The reaction MoO2Cl2 → MoO2Cl* + Cl* at a full inhibitor layer of butylphosphonic acid (bound by BuPO3H2 → PC4H10O3* + ½ H2; 5.4 per nm²), less one molecule per cell, on W (110), bare (1.48 nm² cell) was studied in rev-vdW-DF2//r2SCAN+rVV10 (remark: not checked against measurements; the inhibitors move aside, over an unknown barrier; the reference layer relaxed to a lower form; the top may be a constrained point on the way into the layer), where its saddle-point energy relative to the isolated reactants equals -0.21 eV.
The reaction O-H* + MoO2Cl2 → O-MoO2Cl* + HCl at a full inhibitor layer of 2,2,6,6-tetramethyl-3,5-heptanedione (enol) (bound by Hthd + OH* → C11H19O2* + H2O; 1.4 per nm²), less one molecule per cell, on a-SiO2 with a surface OH coverage of 4.1 per nm² (1.45 nm² cell) was studied in r2SCAN+rVV10 (remark: not checked against measurements; one patch of a glass that a learned potential made; the slab has a lower form), where its saddle-point energy relative to the isolated reactants equals -0.41 eV, its E_a from the adsorbed state equals 0.56 eV, its energy change of reaction from isolated reactants to adsorbed products equals -0.74 eV and its net reaction energy with reactants and products at infinite separation equals -0.33 eV.
Within optB88-vdW//r2SCAN+rVV10, the reaction [CH3O3S]* + Hf(NMe2)4 → NMe2* + [CH3O3S]Hf(NMe2)3* (Hf(NMe2)4 = tetrakis(dimethylamido)hafnium) at a full inhibitor layer of methanesulfonic acid (bound by MeSO3H → CH3SO3* + ½ H2; 5.7 per nm²), less one molecule per cell, on Ru (0001), bare (1.57 nm² cell) (remark: not checked against measurements) is found to have a saddle-point energy relative to the isolated reactants of 0.62 eV and an E_a from the adsorbed state of 2.18 eV.
Within rev-vdW-DF2//r2SCAN+rVV10, the reaction O-H* + MoOF4 → O-MoOF3* + HF at a full inhibitor layer of (dimethylamino)trimethylsilane (bound by SiMe3(NMe2) + H* → SiC3H9* + C2H7N; 2.7 per nm²) on a-Al2O3 with a surface OH coverage of 7.2 per nm² (1.11 nm² cell) (remark: not checked against measurements; one patch of a glass that a learned potential made; the slab has a lower form) is found to have a saddle-point energy relative to the isolated reactants of 0.46 eV, an E_a from the adsorbed state of 0.90 eV, a TS energy on the inhibited surface relative to that on the uninhibited surface, each at its best site of 1.49 eV, an energy change of reaction from isolated reactants to adsorbed products of -0.05 eV and a net reaction energy with reactants and products at infinite separation of 0.25 eV.
The reaction [CH3S]* + Hf(NMe2)4 → NMe2* + [CH3S]Hf(NMe2)3 (Hf(NMe2)4 = tetrakis(dimethylamido)hafnium) at a full inhibitor layer of methanethiol (bound by MeSH + OH* → CH3S* + H2O; 3.3 per nm²) on a-HfO2 with a surface OH coverage of 6.7 per nm² (1.19 nm² cell) was studied in rev-vdW-DF2//r2SCAN+rVV10 (remark: not checked against measurements; from a constrained structure, not a true saddle; one patch of a glass that a learned potential made; the products lie above the transition state), where its saddle-point energy relative to the isolated reactants equals -0.20 eV.
Within r2SCAN on r2SCAN+rVV10 geometries, the reaction Sr-O + H2O → Sr-OH + H-O of one molecule with one Sr-O bond in SrTiO3 (amorphous) (at one 2.65 Å bond picked as typical, with the attacked Sr bonded to 7 O, and the leaving O to 1 Ti and 3 Sr at angles of 101°, 116° and 125° to the bond) (remark: barely checked against measurements; a learned potential made the glass; other bonds change too; probably about 0.2 eV too low, to judge by coupled cluster on molecules; the search is unsure in glasses with a metal; a higher saddle may lie on the way) is found to have a transition state energy E_TS (referenced to the free gas and pristine glass) of 0.31 eV.
Within rev-vdW-DF2//r2SCAN+rVV10, the reaction RuO4 → RuO3* + O* at a full inhibitor layer of butanethiol (bound by BuSH → C4H9S* + ½ H2; 5.6 per nm²), less one molecule per cell, on clean (100) surface of TiN (1.78 nm² cell) (remark: not checked against measurements; its electronic state is in doubt; the inhibitors move aside, over an unknown barrier; the reference layer relaxed to a lower form; the top may be a constrained point on the way into the layer) is found to have a saddle-point energy relative to the isolated reactants of -0.14 eV and a TS energy on the inhibited surface relative to that on the uninhibited surface, each at its best site of 5.47 eV.
Within optB88-vdW//r2SCAN+rVV10, the reaction [C4H9S]* + MoCl5 → Cl* + [C4H9S]MoCl4* at a full inhibitor layer of butanethiol (bound by BuSH → C4H9S* + ½ H2; 5.9 per nm²), less one molecule per cell, on bare Mo(110) (1.54 nm² cell) (remark: not checked against measurements; the top may be a constrained point on the way into the layer) is found to have a saddle-point energy relative to the isolated reactants of -1.39 eV.
Within rev-vdW-DF2//r2SCAN+rVV10, the reaction N-[C4H8O]* + HfI4 → N-HfI3* + [C4H8O]I* at a full inhibitor layer of butanal (bound by butanal → C4H8O*; 0.9 per nm²) on amorphous Si3N4 surface with 4.3 NH2 nm⁻² and 4.3 NH nm⁻² (1.16 nm² cell) (remark: not checked against measurements; an unconfirmed saddle; its edge-sharing tetrahedra may be unusually reactive; one patch of a glass that a learned potential made; the slab has a lower form) is found to have a saddle-point energy relative to the isolated reactants of -0.47 eV and an E_a from the adsorbed state of 1.02 eV.
Within rev-vdW-DF2 on r2SCAN+rVV10 geometries, the reaction Hf-O + H2O → Hf-OH + H-O of one molecule with one Hf-O bond in Hf2Si2O5N2 (amorphous) (at one 2.36 Å bond picked as typical, with the attacked Hf bonded to 6 O and 1 N, and the leaving O to 3 Hf at angles of 91° and 124° to the bond) (remark: barely checked against measurements; a learned potential made the glass; other bonds change too; probably about 0.2 eV too low, to judge by coupled cluster on molecules; the search is unsure in glasses with a metal) is found to have a transition state energy E_TS (referenced to the free gas and pristine glass) of 1.09 eV and an activation energy relative to the molecule's lowest-energy state next to the bond of 1.24 eV.
Within r2SCAN+rVV10, the reaction Si-O + HF → Si-F + H-O of one molecule with one Si-O bond in organosilicate glass (SiCOH) with CH3/Si = 1 (Si22C22O33H66 model) (at one 1.63 Å bond picked as typical, with the attacked Si bonded to 3 O and 1 C, and the leaving O to 2 Si at an angle of 148° to the bond) (remark: barely checked against measurements; the glass is a bond-switching model; probably about 0.2 eV too low, to judge by coupled cluster on molecules; a higher saddle may lie on the way) is found to have a transition state energy E_TS (referenced to the free gas and pristine glass) of 0.86 eV and an activation energy relative to the molecule's lowest-energy state next to the bond of 1.29 eV.
Within RPBE//r2SCAN+rVV10, the reaction SiH2(g) + H* → SiH3* (insertion in a surface bond) at a surface Ga atom on H-covered GaN(0001) (H on three top atoms in four, 1.05 nm² cell) (remark: not checked against measurements; a structure isn't fully relaxed) is found to have an energy of the transition state above the separated reactants of -0.75 eV.
Within r2SCAN on r2SCAN+rVV10 geometries, the reaction Si-O + NH3 → Si-NH2 + H-O of one molecule with one Si-O bond in BPSG with an atomic ratio B:P:Si = 3:2:14 (modeled as Si28B6P4O75) (lowest found in a search over such bonds) (remark: barely checked against measurements; the glass is a bond-switching model; probably about 0.2 eV too low, to judge by coupled cluster on molecules) is found to have a transition state energy E_TS (referenced to the free gas and pristine glass) of 0.33 eV.
The reaction Ge2H6(g) → Ge2H5* + H* (dissociative adsorption) at two neighbouring rebonded atoms at a step's foot (bare Si and bare Si) on clean vicinal Si(001)-2×1 with rebonded SB steps (4.73 nm² cell) was studied in rev-vdW-DF2//r2SCAN+rVV10 (remark: r2SCAN+rVV10 missed its lab check on barriers; the steps were kept buckled, though a level form with spins is lower in some methods), where its energy of the transition state above the separated reactants equals -0.61 eV.
Within r2SCAN+rVV10, the reaction Si-C + H2O → Si-OH + H-C of one molecule with one Si-C bond in amorphous Si40O40N18C10H14 cell representing SiOCN with 11 at.% H (at one 1.98 Å bond picked for a low transition state, with the attacked Si bonded to 3 O and 1 C, and the leaving C to 2 H and 2 Si at angles of 101°, 102° and 140° to the bond) (remark: barely checked against measurements; the glass is a bond-switching model; probably about 0.2 eV too low, to judge by coupled cluster on molecules) is found to have a transition state energy E_TS (referenced to the free gas and pristine glass) of 0.63 eV and an activation energy relative to the molecule's lowest-energy state next to the bond of 0.53 eV.
Within rev-vdW-DF2 on r2SCAN+rVV10 geometries, the reaction Si-H + HF → Si-F + H2 of one molecule with one Si-H bond in amorphous H12Si108 (a-Si:H, 10 at.% H) (at one 1.49 Å bond picked as typical, with the attacked Si bonded to 2 H and 2 Si, and the leaving H to 1 Si) (remark: barely checked against measurements; a learned potential made the glass; some cells of the glass have a lower form; probably about 0.2 eV too low, to judge by coupled cluster on molecules) is found to have a transition state energy E_TS (referenced to the free gas and pristine glass) of 1.22 eV.
The reaction [C6H6N]* + Ru(tmm)(CO)3 → [C6H6N]Ru(tmm)(CO)2* + CO (Ru(tmm)(CO)3 = tricarbonyl(trimethylenemethane)ruthenium) at a full inhibitor layer of aniline (bound by aniline + OH* → C6H6N* + H2O; 2.7 per nm²), less one molecule per cell, on a-TiO2 with a surface OH coverage of 4.1 per nm² (1.46 nm² cell) was studied in r2SCAN+rVV10 (remark: not checked against measurements; from a constrained structure, not a true saddle; one patch of a glass that a learned potential made), where its saddle-point energy relative to the isolated reactants equals 1.17 eV and its E_a from the adsorbed state equals 1.94 eV.
Within r2SCAN+rVV10, the reaction Mo(NMe2)4 → C8H23MoN4* + H* (by C-H scission; Mo(NMe2)4 = tetrakis(dimethylamido)molybdenum) on bare Pt(111) (1.07 nm² cell) (remark: this method missed its lab check on barriers; its electronic state is in doubt) is found to have a saddle-point energy relative to the isolated reactants of -3.46 eV.
The reaction Si-O + NH3 → Si-NH2 + H-O of one molecule with one Si-O bond in OSG network (SiCOH) of composition Si27C18O45H54 with 1.5 silicon atoms per CH3 group (at one 1.61 Å bond picked as typical, with the attacked Si bonded to 4 O, and the leaving O to 2 Si at an angle of 145° to the bond) was studied in rev-vdW-DF2 on r2SCAN+rVV10 geometries (remark: barely checked against measurements; the glass is a bond-switching model; probably about 0.2 eV too low, to judge by coupled cluster on molecules), where its transition state energy E_TS (referenced to the free gas and pristine glass) equals 1.50 eV and its activation energy relative to the molecule's lowest-energy state next to the bond equals 1.81 eV.
Within ωB97M-V//r2SCAN+rVV10, the reaction O-[C3H9Si]* + Hf(NMe2)4 → O-Hf(NMe2)3* + [C3H9Si]NMe2 (Hf(NMe2)4 = tetrakis(dimethylamido)hafnium) at a full inhibitor layer of (dimethylamino)trimethylsilane (bound by SiMe3(NMe2) + H* → SiC3H9* + C2H7N; 3.0 per nm²), less one molecule per cell, on hydroxylated m-ZrO2(-111) with 4.5 bridging OH/nm² (1.33 nm² cell) (remark: not checked against measurements; from a constrained structure, not a true saddle) is found to have a saddle-point energy relative to the isolated reactants of 0.85 eV and an E_a from the adsorbed state of 1.93 eV.
Within PBE0-D3(BJ) on r2SCAN+rVV10 geometries, the reaction Si-O + HF → Si-F + H-O of one molecule with one Si-O bond in organosilicate glass (SiCOH) with CH2 as a quarter of its bridges (modelled as Si32C16O48H32) (at one 1.63 Å bond picked for a low transition state, with the attacked Si bonded to 3 O and 1 C, and the leaving O to 2 Si at an angle of 138° to the bond) (remark: barely checked against measurements; the glass is a bond-switching model; probably about 0.2 eV too low, to judge by coupled cluster on molecules; the highest of 2 saddles) is found to have a transition state energy E_TS (referenced to the free gas and pristine glass) of 0.53 eV and an activation energy relative to the molecule's lowest-energy state next to the bond of 0.97 eV.